First-principles data

With r²SCAN+rVV10//rev-vdW-DF2, we obtain for dissociation of adsorbed HCN into CN* and H* on Si-terminated CoSi2(111) (remark: not checked against measurements) a reaction energy (each species adsorbed separately) of 0.23 eV.
Calculations on oxygen vacancy (V_O) in amorphous indium gallium zinc oxide with In:Ga:Zn = 1:1:2 (number of atoms: 162, sample index: 4) with HSE06 (relaxed in HSE06) + transition-state theory with r²SCAN prefactors (remark: a learned potential made the glass; not checked against measurements; corrected for the glass's own relaxation) yield a log10 of the defect's diffusivity in cm²/s (at 100 °C, Fermi level at the conduction band minimum, with trapping at charge 0) of -19.3, a log10 of the defect's diffusivity in cm²/s (at 200 °C, Fermi level at the conduction band minimum, with trapping at charge 0) of -15.6, a log10 of the defect's diffusivity in cm²/s (at 300 °C, Fermi level at the conduction band minimum, with trapping at charge 0) of -13.1 and a log10 of the defect's diffusivity in cm²/s (at 400 °C, Fermi level at the conduction band minimum, with trapping at charge 0) of -11.4.
Calculations on palladium on the silicon site (Pd_Si) in zinc-blende SiGe (F-43m) (ordered compound, not a random alloy, M_tot(q = -1) = 1 μB, M_tot(q = -2) = 0 μB) with DFT-HSE06 (remark: the spin is unsure; such energies were too low in their lab check) yield a vertical photoionization energy (electron release from charge -2) of 0.21 eV and a vertical emission energy if radiative (hole capture at charge -2) of 0.88 eV.
With r²SCAN+rVV10, we obtain for the band of the O-H stretch of weakly hydrogen-bonded OH bonded to Hf (one mode per cell) at the reacting site before the step (O)2HfCl2* + H2O → (O)2HfCl(OH)* + HCl (earlier: HfCl4 binds at O-H and loses Cl as HCl, then the grafted group loses Cl as HCl to another O-H) on (-111) facet of monoclinic HfO2 hydroxylated to 2.3 terminal and 2.3 bridging OH sites per nm² (1.3 nm² per periodic cell) (remark: such values missed their lab check in r2SCAN+rVV10) a harmonic wavenumber of 3740 cm-1 and a harmonic wavenumber with D in place of H of 2723 cm-1.
With scalar-relativistic Hartree-Fock, we obtain for an isolated pair of neutral Ar and Ti atoms (lowest electronic state found, relative to the separate atoms) (remark: not checked against measurements) an interaction energy (1.1 Å apart) of 62.64 eV, an interaction energy (1.2 Å apart) of 44.69 eV, an interaction energy (1.3 Å apart) of 32.09 eV, an interaction energy (1.4 Å apart) of 23.17 eV, an interaction energy (1.5 Å apart) of 16.65 eV and an interaction energy (1.6 Å apart) of 11.87 eV.
Calculations on a C atom (bonded to H, 2 C and Ru, and to Ir of the surface) of intact adsorbed Ru(EtCp)2 on uncovered (111) face of iridium (coverage = 0.98/nm2) with RPBE ΔSCF on r²SCAN+rVV10 geometries (remark: not checked against measurements; partly dissociated, with a bond stretched by over 18%; at best metastable, as a reacted form is lower) yield a core-level C 1s binding-energy shift (relative to C bonded to H, 2 C and Ru in gaseous Ru(EtCp)2, 1.43, 1.43 and 2.18 Å from its heavy neighbours, after adding the adsorbate-free surface's work function) of 0.64 eV.
With rev-vdW-DF2//r²SCAN+rVV10, we obtain for the removal of one surface atom as TiF4(g) on rearranged surface-fluorinated rutile TiO2(110) slab (terminal F_t and bridging F_br) with HF adsorbed at an areal density of 7.0 nm⁻² (1.15 nm² slab cell) (remark: not checked against measurements; a rebuilt layer, which a real surface needn't reach; an upper bound; sensitive to the slab's thickness) a removal energy (at the easiest site found, with any ligands taken from the surface) of 1.06 eV.
Calculations on an O vacancy near the interface of amorphous HfO2 on amorphous In2O3 (6.5 Å into the amorphous In2O3 from interface 2, at a site bonded to 4 In) with DFT-HSE06 (remark: one site in one model) yield a net spin moment (charge state +1) of 1 μB, a shortest distance across the vacancy, In-In (charge state +1) of 3.21 Å and a largest Hirshfeld spin of one atom, on In (charge state +1) of 0.26 μB.
Calculations on the gas-phase insertion HfCl4 + SiH2 → Hf(SiH2Cl)Cl3 with ωB97X-D3(BJ) yield a Hf-Cl distance (reacting bond in the first reactant) of 2.31 Å, a Hf-Cl Mayer bond order (reacting bond in the first reactant) of 1.17 and a Hirshfeld charge on the Hf in the first reactant of 0.66 e.
With BEEF-vdW on rev-vdW-DF2 geometries, we obtain for an ordered monolayer of the thiol C18H38S (R-SH → RS* + ½ H2, R = octadecyl) on bare TiN(100) (3.2 molecules per nm², 2 per cell) (remark: this kind of calculation missed its lab check; such changes were mostly too negative) a change in work function on coating of 0.78 eV.
Calculations on an In atom (neighbours O at 2.12, 2.13, 2.18, 2.22 and 2.28 Å; H at 1.95 Å; nearest metal Ga at 2.95 Å; 1.95 Å from the defect) at an O vacancy holding two H (charge 0; as two H on metals; the missing O was bonded to 4 In; nearest metals In at 2.1 Å, In at 2.2 Å, In at 2.6 Å, In at 2.6 Å and In at 3.5 Å) in amorphous indium-gallium oxide (2:1 In:Ga) with LAK ΔSCF on r²SCAN geometries (remark: not checked against measurements; a learned potential made the glass) yield a core-level In 3d binding-energy shift (relative to its element's mean in the defect-free film) of 0.21 eV.
Calculations on an O atom (neighbours Ga at 1.87 Å (which has 4 O), Ga at 1.89 Å (4 O), Ga at 1.90 Å (5 O); 2.65 Å from the defect) at an O vacancy (charge 0; the missing O was bonded to 3 Ga; nearest metals Ga at 1.5 Å, Ga at 1.6 Å, Ga at 2.5 Å, Ga at 3.3 Å and Ga at 3.3 Å) in Ga2O3 with an amorphous structure with LAK on r²SCAN geometries (remark: such values missed their lab check; a learned potential made the glass) yield a quadrupole coupling C_Q of ¹⁷O of 5.80 MHz and a field-gradient asymmetry η of 0.72.
Calculations on Pd on Si's site in diamond cubic Si (Fd-3m) (net spin 0 μB at charge 0 and 1 μB at charge -1) with HISS (remark: the spin is unsure; the carrier changes its orbital on the way; from an extrapolated curve; such barriers missed their lab check, and real ones can be far lower) yield a classical capture barrier from the configuration-coordinate curves (electron capture at charge 0) of 0.09 eV.
With a collision-limit estimate on CCSD(T)//PBE0-D3(BJ), we obtain for the gas-phase reaction SiH3Ph → SiH3 + Ph (remark: not checked against measurements) a log10 of an upper bound on the high-pressure rate constant in s⁻¹ (200 °C) of -25.9, a log10 of an upper bound on the high-pressure rate constant in s⁻¹ (300 °C) of -18.1 and a log10 of an upper bound on the high-pressure rate constant in s⁻¹ (400 °C) of -12.6.
With binary-encounter-Bethe (BEB) theory on Hartree-Fock orbitals with an ωB97M-V threshold, we obtain for gaseous Mo(CO)5(PMe3) (name: pentacarbonyl(trimethylphosphine)molybdenum) (remark: not checked against measurements; Hartree-Fock's electronic state may differ from DFT's) a peak total electron-impact ionization cross section of 29.8 Å² and an electron energy at the peak of the ionization cross section of 82 eV.
With PBEsol on HSE06 geometries, we obtain for iron on the gallium site (Fe_Ga) in monoclinic indium gallium zinc oxide (P2/m) (Ga and Zn ordered in rows, charge 0, spin 5/2, about Cs symmetry, nucleus: O with 1 Fe at 1.89 Å, 2 Zn at 1.97 Å and 1 Ga at 2.17 Å, 1.89 Å from the atom with the most spin) an isotropic ¹⁷O hyperfine coupling a of -11.4 MHz, an axial ¹⁷O hyperfine coupling b (A∥ = a + 2b) of -2.32 MHz, a quadrupole coupling eQVzz/h of ¹⁷O of 1.60 MHz and a net spin on the atom (in its Voronoi cell) of 0.215 electrons.
With PBEsol (partly with r²SCAN force constants) + T-matrix and Boltzmann transport, we obtain for arsenic on the aluminum site (As_Al) in aluminium antimonide (neutral, defect concentration 1 × 10²⁰ cm⁻³) (remark: the same calculation in r2SCAN missed its lab check; from a small supercell, whose images affect the defect strongly) a mean phonon-defect scattering rate from the mass change alone (0.5 THz) of 0.014 ns⁻¹, a mean phonon-defect scattering rate from the mass change alone (1 THz) of 0.37 ns⁻¹, a mean phonon-defect scattering rate from the mass change alone (1.5 THz) of 7.4 ns⁻¹, a mean phonon-defect scattering rate from the mass change alone (2 THz) of 9.9 ns⁻¹ and a mean phonon-defect scattering rate from the mass change alone (3 THz) of 2.5 ns⁻¹.
With harmonic transition-state theory on optB88-vdW//rev-vdW-DF2, we obtain for W(CH3)2* → W(CH3)* + CH3* on W(110) (remark: the same calculation in rev-vdW-DF2 missed its lab check on barriers) a log10 of the forward rate constant in s⁻¹ (200 °C) of 5.5, a log10 of the forward rate constant in s⁻¹ (300 °C) of 6.8, a log10 of the forward rate constant in s⁻¹ (400 °C) of 7.7 and a log10 of the backward rate constant in s⁻¹ (300 °C, per site at unit coverages) of 7.6.
Calculations on rock-salt tin monoarsenide with DFT-PBEsol yield a lattice constant a of 5.7131 Å. Measurements on it find a = 5.725 Å (rock salt).
With r²SCAN+rVV10, we obtain for defect-pyrochlore PbTiO3 (stress-free, space group Cc) (remark: not checked against measurements; the defect-pyrochlore cell's phonons weren't tested) a mean bond length of Pb of 2.400 Å, an effective coordination number of Pb of 4.5, a mean bond length of Ti of 1.913 Å and an effective coordination number of Ti of 4.9.
With DFT-r2SCAN, we obtain for an O atom (bonded to 1 In, 1 Ga and 1 Zn; 3.86 Å from the defect) at interstitial H (charge -1; as a hydroxyl; nearest metals Zn at 2.5 Å, In at 2.6 Å, Ga at 2.6 Å, Zn at 2.6 Å and Zn at 2.7 Å) in amorphous InGaZnO_x (In/Ga/Zn molar ratio 2/1/2) (remark: not checked against measurements; a learned potential made the glass; it may ionize in a larger cell; metals trap two of the electrons, and in HSE06 such forms are almost never as stable as charge +1; without the cell's charged background, about 0.2 eV higher per unit of positive charge; with the core hole its sign may differ) an initial-state O 1s binding-energy shift (relative to its element's mean in the defect-free film) of -0.14 eV and an initial-state O 1s binding-energy shift (relative to the same atom without the defect) of 0.38 eV.
With G₀W₀@r²SCAN + r²SCAN relaxation energies, we obtain for tantalum in an interstitial position (Ta_i) in cubic yttrium sesquioxide (Ia-3) (remark: a lower state may be missing; spin-orbit coupling matters here, and is left out; less sure for a partly filled d or f shell; the host's gap may be too narrow; not converged with the cell's size; not checked against measurements) a transition level above valence band (0/-1) of 5.36 eV.
Calculations on an O atom (neighbours Ga at 1.83 Å (which has 4 O), Zn at 2.11 Å (5 O), In at 2.18 Å (5 O), In at 2.32 Å (5 O); 3.04 Å from the defect) at an O vacancy holding one H (charge -1; as H on metal; the missing O was bonded to 2 In and 1 Zn; nearest metals In at 1.7 Å, In at 2.1 Å, Zn at 2.1 Å, In at 3.4 Å and In at 3.5 Å) in amorphous InGaZnO_x (In/Ga/Zn molar ratio 4/2/3) with DFT-r2SCAN (remark: not checked against measurements; a learned potential made the glass; metals trap two of the electrons, and in HSE06 such forms are almost never as stable as charge +1; without the cell's charged background, about 0.2 eV higher per unit of positive charge; with the core hole its sign may differ) yield an initial-state O 1s binding-energy shift (relative to its element's mean in the defect-free film) of -0.16 eV and an initial-state O 1s binding-energy shift (relative to the same atom without the defect) of 0.51 eV.
Calculations on B1 zirconium(III) nitride with optB88-vdW//rev-vdW-DF2 (remark: not checked against measurements) yield a formation energy of -1.9 eV per atom. As measured, it has a formation enthalpy of -87 kcal/mol, or -1.89 eV/atom (298 K).
With harmonic transition-state theory on rev-vdW-DF2, we obtain for transfer of the CH3C(CH2)CC(CH2)CH3 ligand from adsorbed Ru(CH3C(CH2)CC(CH2)CH3) to the Ru(10-11) surface, giving Ru* and CH3C(CH2)CC(CH2)CH3* (remark: this method missed its lab check on barriers; only an estimate, as no saddle converged) a log10 of the forward rate constant in s⁻¹ (200 °C) of 6.6, a log10 of the forward rate constant in s⁻¹ (300 °C) of 7.8, a log10 of the forward rate constant in s⁻¹ (400 °C) of 8.7 and a log10 of the backward rate constant in s⁻¹ (300 °C, per site at unit coverages) of 4.8.
Calculations on the gas-phase reaction Si(allyl)H3 → SiH3 + allyl with PBE0-D3(BJ) yield a shortest Si-C distance to the leaving ligand in the reactant of 1.886 Å, a longest Si-C distance to the leaving ligand in the reactant of 3.735 Å, a total Wiberg-Mayer bond order to the leaving ligand of 0.93, a relaxed force constant of the bond that breaks of 266 N/m, a Bader charge on the leaving ligand in the reactant of -0.68 e and an electronic dissociation energy to unrelaxed fragments of 366 kJ/mol.
Calculations on the etch step CHF3(g) → CHF2 (on 1 O) + F (on 2 In) (CHF3 breaking its C-F bond) on bare bixbyite In2O3(111) (1.78 nm² cell) with RPBE//r²SCAN+rVV10 (remark: not checked against measurements) yield an activation barrier (from the adsorbed state) of 1.72 eV, a transition-state energy (relative to the separated reactants) of 1.76 eV, a reverse barrier of 3.00 eV and an overall barrier (largest rise from any state to a later one) of 1.76 eV.
With r²SCAN ΔSCF on r²SCAN+rVV10 geometries, we obtain for a Cl atom (bonded to Al and Ni of the surface) of reacted PCl3 (split into P (on Al and Ni) and 3 × Cl (on Al and Ni)) on clean NiAl(110) (coverage = 1.08/nm2) (remark: its lab check passed, but had no case like this; other products may be lower) a core-level Cl 2p3/2 binding energy (from the Fermi level, calibrated to one measured line) of 198.46 eV.
Calculations on H migration by the interstitial mechanism in TiAl (P4/mmm) (no tunneling, in the fastest direction, within the (001) plane, under 1 bar of H2, as if the solution stayed dilute and no compound formed) with r²SCAN + harmonic transition-state theory (remark: not checked against measurements; run without spin, though r2SCAN would give the crystal moments) yield a log10 of the permeability in atoms/(m s) (400 °C) of 15.7 and a log10 of the permeability in atoms/(m s) (800 °C) of 17.0.
Calculations on V_O defect in the interface region of Al2O3 on GaN(0001) (1.1 Å into the amorphous Al2O3 from interface 1, the Ga face, (0001), of GaN against Al2O3, total charge +1, reaction: H in the O vacancy → the vacancy + H on a nearby anion) with DFT-r2SCAN (remark: one path at one site in one model; only H's modes are counted; not checked against measurements) yield a zero-point correction to the forward barrier (with hydrogen) of -0.050 eV, a zero-point correction to the forward barrier (with deuterium) of -0.035 eV, a zero-point correction to the reverse barrier (with hydrogen) of -0.189 eV, a zero-point correction to the reverse barrier (with deuterium) of -0.133 eV, a zero-point correction to the reaction energy (with hydrogen) of 0.139 eV and a zero-point correction to the reaction energy (with deuterium) of 0.098 eV.
Calculations on trimethyl(pyrrolidino)silane adsorbed on dried amorphous SiO2, with strained, exposed Si and 1.4 free OH per nm² (adsorbed as the whole molecule, 0.69 per square nanometre) with r²SCAN+rVV10 (remark: one small patch, and a learned potential made the glass; the surface is metastable, as it has a lower form) yield a shortest bond from adsorbate N to surface Si of 1.96 Å, a largest change in Si-N bond length on adsorption of 0.137 Å, a largest change in C-N bond length on adsorption of 0.057 Å and a largest change in C-H bond length on adsorption of -0.014 Å.
Calculations on P42/nmc Hf0.25Zr0.75O2 containing 6.25% uncompensated V_O per O site (zero external stress, random alloy modelled by one Zr24Hf8O60 SQS) with r²SCAN+rVV10 yield a mean Bader charge of Hf of 2.73 e, a mean Bader charge of Zr of 2.50 e and a mean Bader charge of O of -1.36 e.